Calculated properties

formula & space group & system & functional & remark & result \\
\hline
InGa$_3$Te$_4$ (indium gallium telluride) & P3m1 & point defect Zn$_{\mathrm{In}}$, substitution level 1/4 & DFT-LDA & doubtful & near-Fermi-level density of states (DOS, window half-width ≈ 0.4 eV) 0.114 states/eV per atom \\
ScTiN$_2$ (scandium titanium nitride) & P3m1 & point defect S$_{\mathrm{N}}$ (site 1 of 6), 5.56% S-doped & DFT (PBEsol) & - & unit cell dimension a 3.091 Å; lattice constant c 15.16 Å; mean distance between the dopant and its 6 nearest neighbours 2.385 Å; volume change per atom 3.082 % \\